Simulation summary

## rhodium palladium germanide (Rh4Pd4Ge) (I4/mmm, No. 139)
DFT (r2SCAN) results
remark: the magnetic order is undecided
largest local moment: 0.37 Bohr magnetons
magnetization: 0.16 T
abs(P(EF)): 2 %
energy by which FM order is favored over the best competing order: 0.0 meV per magnetic atom

## Co-Ir compound Co8Ir (I4/mmm, No. 139)
DFT (r2SCAN) results
largest local moment: 2.01 Bohr magnetons
magnetization: 1.83 T
abs(P(EF)): 58 %
energy by which FM order is favored over the best competing order: 215 meV per magnetic atom

## Fe3CoAs4 (Pm)
DFT (r2SCAN) results
remark: the magnetic order is undecided
largest local moment: 2.24 Bohr magnetons
magnetization: 0.00 T
abs(P(EF)): 0.00 %
energy by which FM order is favored over the best competing order: -109 meV per magnetic atom

## Ac5HgCI (I4mm)
DFT (r2SCAN) results
remark: the magnetic order is undecided
largest local moment: 0.09 Bohr magnetons
magnetization: 0.03 T
abs(P(EF)): 17 %